Simulation summary

| Compound | Case | Functional | Remark | Hf-177 isotropic HFCC [MHz] | Dipolar ¹⁷⁷Hf hyperfine coupling constant T (A∥ = a<sub>iso</sub> + 2T) [MHz] |
|---|---|---|---|---|---|
| m-HfO<sub>2</sub> | Ca<sub>Hf</sub>–Cu<sub>i</sub> complex, charge +2, spin 1/2, about C1 symmetry, nucleus: Hf with 7 O at 2.04 to 2.23 Å, 2.1 Å from the atom with the most spin | r2SCAN on HSE06 geometries | the isotropic part lacks core polarization | -14.4 | -0.51 |